Calculated properties

beta-NaFeO2-type lithium indium diselenide, magnesium substituting for indium (Mg_{In}), in the growth limit that most favours this defect | r²SCAN+rVV10 with HSE06 band edges | E_form (E_F at midgap): 0.36 eV
Bi10O12(SeO4)3 (space group C2, No. 5), fluorine substituting for oxygen (F_{O}), Wyckoff position 4c at (0.22, 0.28, 0.31), chemical potentials set by the host's decomposition phases | r²SCAN with HSE06 band edges | E_form (E_F at midgap): 0.24 eV
Mg5(BO3)3F (space group Pnma), Al on Mg's site, site 4c at 0.08 0.25 0.0, in the growth that favours it most | r²SCAN with HSE06 band edges | E_form (E_F at midgap): 0.23 eV
α-gallium fluoride, silicon substituting for gallium (Si_{Ga}), in the growth limit that most favours this defect | r²SCAN with HSE06 band edges (remark: further charges may be stable) | E_form (E_F at midgap): -1.54 eV
Li2MgSi (space group P-43m, No. 215), hydrogen interstitial defect (H_{i}), in the growth limit that most favours this defect | r²SCAN with HSE06 band edges | E_form (E_F at midgap): 1.31 eV
Ca2SiS4 (space group Pnma), S on Si's site, in the growth that favours it most | r²SCAN with HSE06 band edges | E_form (E_F at midgap): 2.32 eV
Na2BeSiO4 (space group P2_1/c, No. 14), phosphorus substituting for silicon (P_{Si}), in the growth limit that most favours this defect | r²SCAN with HSE06 band edges (remark: further charges may be stable) | E_form (E_F at midgap): -0.12 eV
HgBeSe2 (space group Pna21), interstitial Se, in the growth that favours it most | r²SCAN with HSE06 band edges | E_form (E_F at midgap): 1.99 eV